Calculated properties

amorphous La58Nb42 oxide / r2SCAN with HSE06's shift (remark: a learned potential made the glass) / calculated optical band gap (Tauc): 4.74 eV / index of refraction at 633 nm: 2.088
amorphous Zr0.57Hf0.43O0.8N0.8 / r2SCAN with HSE06's shift (remark: a learned potential made the glass) / calculated optical band gap (Tauc): 2.96 eV / index of refraction at 633 nm: 2.574
amorphous Ga11Sb55Te16Se18 (at.%) / r2SCAN with HSE06's shift (remark: a learned potential made the glass; this method failed a lab check: Tauc gap, between like materials) / calculated optical band gap (Tauc): 0.387 eV
amorphous Ge19As23Se58 (at.%) / r2SCAN with HSE06's shift (remark: a learned potential made the glass; this method failed a lab check: Tauc gap, between like materials) / calculated optical band gap (Tauc): 1.59 eV
amorphous (HfO2)0.54(Al2O3)0.241(La2O3)0.219 / r2SCAN with HSE06's shift (remark: a learned potential made the glass) / calculated optical band gap (Tauc): 5.70 eV / index of refraction at 633 nm: 1.954
amorphous (Ta2O5)0.538(TiO2)0.292(SiO2)0.169 / r2SCAN with HSE06's shift (remark: a learned potential made the glass) / calculated optical band gap (Tauc): 4.45 eV / index of refraction at 633 nm: 2.062
amorphous Si93Mg7 oxynitride with 45% N / r2SCAN with HSE06's shift (remark: a learned potential made the glass) / calculated optical band gap (Tauc): 5.50 eV / index of refraction at 633 nm: 1.754
amorphous In2O3–WO3 (68.1 mol% In2O3, 31.9 mol% WO3) / r2SCAN with HSE06's shift (remark: a learned potential made the glass) / calculated optical band gap (Tauc): 3.20 eV / index of refraction at 633 nm: 2.104
amorphous Hf0.64Sr0.22Sc0.14O1.286N0.282 / r2SCAN with HSE06's shift (remark: a learned potential made the glass) / calculated optical band gap (Tauc): 4.13 eV / index of refraction at 633 nm: 2.091
amorphous Ga27Ge11Se62 (at.%) / r2SCAN with HSE06's shift (remark: a learned potential made the glass; this method failed a lab check: Tauc gap, between like materials) / calculated optical band gap (Tauc): 1.69 eV
amorphous Bi50Zr50 oxide / r2SCAN with HSE06's shift (remark: a learned potential made the glass) / calculated optical band gap (Tauc): 3.65 eV / index of refraction at 633 nm: 2.275
amorphous Ge22As29Sb10Te39 (at.%) / r2SCAN with HSE06's shift (remark: a learned potential made the glass; this method failed a lab check: Tauc gap, between like materials) / calculated optical band gap (Tauc): 0.551 eV
amorphous (SiO2)0.642(Li2O)0.212(TiO2)0.145 / r2SCAN with HSE06's shift (remark: a learned potential made the glass) / calculated optical band gap (Tauc): 4.73 eV / index of refraction at 633 nm: 1.653
amorphous (Ta2O5)0.578(Bi2O3)0.147(SiO2)0.276 / r2SCAN with HSE06's shift (remark: a learned potential made the glass) / calculated optical band gap (Tauc): 4.40 eV / index of refraction at 633 nm: 2.094
amorphous (Bi2O3)0.52(La2O3)0.48 / r2SCAN with HSE06's shift (remark: a learned potential made the glass) / calculated optical band gap (Tauc): 3.23 eV / index of refraction at 633 nm: 2.227
amorphous (Al2O3)0.448(CaO)0.4(B2O3)0.152 / r2SCAN with HSE06's shift (remark: a learned potential made the glass) / calculated optical band gap (Tauc): 5.89 eV / index of refraction at 633 nm: 1.638